Computed values

Crystal & Space group & Method & Result \\
\hline
Ti3TaGa2N2 & P3m1 & r2SCAN meta-GGA & per-atom electron population of the occupied Ga(4p) states 2.3; mean energy of the filled gallium 4p states measured from the Fermi level -3.29 eV; per-atom electron population of the occupied N(2p) states 4.1; mean energy of the filled nitrogen 2p states measured from the Fermi level -6.06 eV \\
Rb2CdSbH & P2_1/m & r²SCAN+rVV10 & per-atom electron population of the occupied Sb(5p) states 4.6; mean energy of the filled antimony 5p states measured from the valence band edge -0.79 eV; per-atom electron population of the occupied H(1s) states 1.6; mean energy of the filled hydrogen 1s states measured from the valence band edge -3.28 eV \\
La6Ge2C & P2_1/c & r2SCAN meta-GGA & per-atom electron population of the occupied Ge(4p) states 3.0; mean energy of the filled germanium 4p states measured from the Fermi level -1.69 eV; per-atom electron population of the occupied C(2p) states 3.0; mean energy of the filled carbon 2p states measured from the Fermi level -1.99 eV \\
Cu2AuZn2 & C2/m & r2SCAN meta-GGA & per-atom electron population of the occupied Cu(3d) states 9.8; mean energy of the filled copper 3d states measured from the Fermi level -3.05 eV; per-atom electron population of the occupied Au(5d) states 9.8; mean energy of the filled gold 5d states measured from the Fermi level -5.35 eV; per-atom electron population of the occupied Zn(3d) states 10; mean energy of the filled zinc 3d states measured from the Fermi level -7.78 eV \\
LaSn4 & Imma & r2SCAN meta-GGA & per-atom electron population of the occupied La(5d) states 2.3; mean energy of the filled lanthanum 5d states measured from the Fermi level -2.65 eV; per-atom electron population of the occupied La(4f) states 0.2; mean energy of the filled lanthanum 4f states measured from the Fermi level -1.24 eV; per-atom electron population of the occupied Sn(5s) states 1.5; mean energy of the filled tin 5s states measured from the Fermi level -6.95 eV \\
Cu3B2P2O9(HPO4)(OH)2 & Cc & r²SCAN+U & per-atom electron population of the occupied P(3p) states 1.1; mean energy of the filled phosphorus 3p states measured from the valence band edge -5.95 eV; per-atom electron population of the occupied O(2p) states 5.0; mean energy of the filled oxygen 2p states measured from the valence band edge -3.69 eV \\
La2Ni4CuAs3 & P-4m2 & r2SCAN meta-GGA & per-atom electron population of the occupied Cu(3d) states 9.7; mean energy of the filled copper 3d states measured from the Fermi level -3.03 eV; per-atom electron population of the occupied As(4s) states 1.5; mean energy of the filled arsenic 4s states measured from the Fermi level -11.71 eV; per-atom electron population of the occupied As(4p) states 3.8; mean energy of the filled arsenic 4p states measured from the Fermi level -4.04 eV \\
V2Rh5Ge & Pbam & r2SCAN meta-GGA & per-atom electron population of the occupied V(3d) states 3.7; mean energy of the filled vanadium 3d states measured from the Fermi level -2.53 eV; per-atom electron population of the occupied Rh(4d) states 8.3; mean energy of the filled rhodium 4d states measured from the Fermi level -3.21 eV; per-atom electron population of the occupied Ge(4s) states 1.3; mean energy of the filled germanium 4s states measured from the Fermi level -10.16 eV \\
Tl2InSnBr5 & Cmc2_1 & r²SCAN+rVV10 & per-atom electron population of the occupied Sn(5s) states 2.0; mean energy of the filled tin 5s states measured from the valence band edge -5.32 eV; per-atom electron population of the occupied Sn(5p) states 1.4; per-atom electron population of the occupied Br(4p) states 5.3; mean energy of the filled bromine 4p states measured from the valence band edge -2.50 eV \\
BaYCoMnO5 & P4mm & r²SCAN+U & per-atom electron population of the occupied Ba(5p) states 5.9; mean energy of the filled barium 5p states measured from the Fermi level -12.17 eV; per-atom electron population of the occupied Y(4d) states 1.2; mean energy of the filled yttrium 4d states measured from the Fermi level -4.28 eV; per-atom electron population of the occupied Co(3d) states 7.1; mean energy of the filled cobalt 3d states measured from the Fermi level -3.59 eV \\
CrSb3(PO4)6 & R3 & r²SCAN+U & per-atom electron population of the occupied P(3p) states 1.1; mean energy of the filled phosphorus 3p states measured from the valence band edge -6.24 eV; per-atom electron population of the occupied O(2p) states 5.0; mean energy of the filled oxygen 2p states measured from the valence band edge -3.88 eV \\
Zr2Rh4Pd2B & I4/mmm & r2SCAN meta-GGA & per-atom electron population of the occupied Zr(4d) states 2.8; mean energy of the filled zirconium 4d states measured from the Fermi level -2.94 eV; per-atom electron population of the occupied Rh(4d) states 8.3; mean energy of the filled rhodium 4d states measured from the Fermi level -2.62 eV; per-atom electron population of the occupied Pd(4d) states 9.2; mean energy of the filled palladium 4d states measured from the Fermi level -3.63 eV \\
Sc6Sb2As3Te & C2/m & r2SCAN meta-GGA & per-atom electron population of the occupied As(4s) states 1.6; mean energy of the filled arsenic 4s states measured from the Fermi level -11.30 eV; per-atom electron population of the occupied As(4p) states 4.1; mean energy of the filled arsenic 4p states measured from the Fermi level -3.20 eV; per-atom electron population of the occupied Te(5s) states 1.7; mean energy of the filled tellurium 5s states measured from the Fermi level -12.39 eV \\
LaMg2Sb2 & I4/mmm & r²SCAN+rVV10 & per-atom electron population of the occupied La(5d) states 2.2; mean energy of the filled lanthanum 5d states measured from the Fermi level -2.35 eV; per-atom electron population of the occupied La(4f) states 0.2; mean energy of the filled lanthanum 4f states measured from the Fermi level -1.88 eV; per-atom electron population of the occupied Sb(5s) states 1.7; mean energy of the filled antimony 5s states measured from the Fermi level -10.00 eV \\
LaYGe & I4/mmm & r2SCAN meta-GGA & per-atom electron population of the occupied Ge(4s) states 1.4; mean energy of the filled germanium 4s states measured from the Fermi level -8.03 eV; per-atom electron population of the occupied Ge(4p) states 3.2; mean energy of the filled germanium 4p states measured from the Fermi level -1.83 eV \\
Ag2ZnIn2S5 & Cm & r2SCAN meta-GGA & per-atom electron population of the occupied Ag(4d) states 9.8; mean energy of the filled silver 4d states measured from the valence band edge -3.19 eV; per-atom electron population of the occupied Zn(3d) states 10; mean energy of the filled zinc 3d states measured from the valence band edge -7.01 eV; per-atom electron population of the occupied In(5s) states 0.9; mean energy of the filled indium 5s states measured from the valence band edge -7.14 eV \\
TaNbMoMn & F-43m & r2SCAN meta-GGA & per-atom electron population of the occupied Ta(5d) states 3.9; mean energy of the filled tantalum 5d states measured from the Fermi level -2.30 eV; per-atom electron population of the occupied Nb(4d) states 4.2; mean energy of the filled niobium 4d states measured from the Fermi level -2.36 eV; per-atom electron population of the occupied Mo(4d) states 5.4; mean energy of the filled molybdenum 4d states measured from the Fermi level -2.20 eV \\
Tl4TeIF & P21/m & r²SCAN+rVV10 & per-atom electron population of the occupied Tl(6s) states 1.8; mean energy of the filled thallium 6s states measured from the valence band edge -4.94 eV; per-atom electron population of the occupied Tl(6p) states 0.9; mean energy of the filled thallium 6p states measured from the valence band edge -3.64 eV; per-atom electron population of the occupied Te(5s) states 1.7; mean energy of the filled tellurium 5s states measured from the valence band edge -10.38 eV \\
double perovskite Ba2MnMoO6 & - & r²SCAN+U & per-atom electron population of the occupied Ba(5p) states 5.9; mean energy of the filled barium 5p states measured from the valence band edge -11.58 eV; per-atom electron population of the occupied Mn(3d) states 5.2; mean energy of the filled manganese 3d states measured from the valence band edge -2.26 eV; per-atom electron population of the occupied Mo(4d) states 3.3; mean energy of the filled molybdenum 4d states measured from the valence band edge -5.10 eV \\
TaAuAl & I4mm & r2SCAN meta-GGA & per-atom electron population of the occupied Ta(5d) states 4.2; mean energy of the filled tantalum 5d states measured from the Fermi level -2.60 eV; per-atom electron population of the occupied Au(5d) states 9.5; mean energy of the filled gold 5d states measured from the Fermi level -5.96 eV; per-atom electron population of the occupied Al(3p) states 2.3; mean energy of the filled aluminum 3p states measured from the Fermi level -4.58 eV \\
LaCo4Sn12 & Im-3 & r2SCAN meta-GGA & per-atom electron population of the occupied Sn(5s) states 1.5; mean energy of the filled tin 5s states measured from the Fermi level -7.02 eV; per-atom electron population of the occupied Sn(5p) states 2.5; mean energy of the filled tin 5p states measured from the Fermi level -2.87 eV \\
Sc2Zr4Al3N3 & C2/c & r2SCAN meta-GGA & per-atom electron population of the occupied Sc(3d) states 1.7; mean energy of the filled scandium 3d states measured from the Fermi level -2.36 eV; per-atom electron population of the occupied Zr(4d) states 2.8; mean energy of the filled zirconium 4d states measured from the Fermi level -2.64 eV; per-atom electron population of the occupied Al(3p) states 2.3; mean energy of the filled aluminum 3p states measured from the Fermi level -2.25 eV \\
La3Zn2In & Cmmm & r2SCAN meta-GGA & per-atom electron population of the occupied In(5s) states 1.2; mean energy of the filled indium 5s states measured from the Fermi level -5.32 eV; per-atom electron population of the occupied In(5p) states 2.1; mean energy of the filled indium 5p states measured from the Fermi level -1.40 eV \\
ZrAgZn & P-6m2 & r2SCAN meta-GGA & per-atom electron population of the occupied Zr(4d) states 3.4; mean energy of the filled zirconium 4d states measured from the Fermi level -1.90 eV; per-atom electron population of the occupied Ag(4d) states 9.7; mean energy of the filled silver 4d states measured from the Fermi level -5.42 eV; per-atom electron population of the occupied Zn(3d) states 9.9; mean energy of the filled zinc 3d states measured from the Fermi level -7.47 eV \\
Ta3VMo & C2/m & r2SCAN meta-GGA & per-atom electron population of the occupied Ta(5d) states 4.0; mean energy of the filled tantalum 5d states measured from the Fermi level -1.99 eV; per-atom electron population of the occupied V(3d) states 3.9; mean energy of the filled vanadium 3d states measured from the Fermi level -1.38 eV; per-atom electron population of the occupied Mo(4d) states 5.4; mean energy of the filled molybdenum 4d states measured from the Fermi level -2.05 eV \\
CuC2O4·3H2O & Pcca & r²SCAN+U+rVV10 & per-atom electron population of the occupied Cu(3d) states 9.2; mean energy of the filled copper 3d states measured from the valence band edge -3.52 eV; per-atom electron population of the occupied H(1s) states 0.4; mean energy of the filled hydrogen 1s states measured from the valence band edge -7.80 eV; per-atom electron population of the occupied C(2p) states 1.9; mean energy of the filled carbon 2p states measured from the valence band edge -6.91 eV \\
La8Ir2Pt3 & C2/m & r2SCAN meta-GGA & per-atom electron population of the occupied Pt(5d) states 8.9; mean energy of the filled platinum 5d states measured from the Fermi level -3.82 eV \\
Ti3Ir4In & P4/mmm & r2SCAN meta-GGA & per-atom electron population of the occupied In(5p) states 2.5; mean energy of the filled indium 5p states measured from the Fermi level -4.27 eV \\
LaNiRhGa2 & P4/nmm & r2SCAN meta-GGA & per-atom electron population of the occupied Rh(4d) states 8.4; mean energy of the filled rhodium 4d states measured from the Fermi level -2.46 eV; per-atom electron population of the occupied Ga(4s) states 1.2; mean energy of the filled gallium 4s states measured from the Fermi level -6.80 eV; per-atom electron population of the occupied Ga(4p) states 2.1; mean energy of the filled gallium 4p states measured from the Fermi level -2.86 eV \\
TaMnRu2 & Fm-3m & r2SCAN meta-GGA & per-atom electron population of the occupied Ta(5d) states 3.8; mean energy of the filled tantalum 5d states measured from the Fermi level -3.12 eV; per-atom electron population of the occupied Mn(3d) states 5.5; mean energy of the filled manganese 3d states measured from the Fermi level -2.84 eV; per-atom electron population of the occupied Ru(4d) states 7.4; mean energy of the filled ruthenium 4d states measured from the Fermi level -2.70 eV \\
Ca7In3O2 & Cmmm & r2SCAN meta-GGA & per-atom electron population of the occupied In(5s) states 1.5; mean energy of the filled indium 5s states measured from the Fermi level -5.24 eV; per-atom electron population of the occupied In(5p) states 3.4; mean energy of the filled indium 5p states measured from the Fermi level -1.20 eV; per-atom electron population of the occupied O(2p) states 5.4; mean energy of the filled oxygen 2p states measured from the Fermi level -4.79 eV \\
Sr2In3Ga4Al & P-4m2 & r2SCAN meta-GGA & per-atom electron population of the occupied In(5s) states 1.0; mean energy of the filled indium 5s states measured from the Fermi level -6.31 eV; per-atom electron population of the occupied In(5p) states 2.3; mean energy of the filled indium 5p states measured from the Fermi level -3.45 eV; per-atom electron population of the occupied Ga(4s) states 1.1; mean energy of the filled gallium 4s states measured from the Fermi level -6.55 eV \\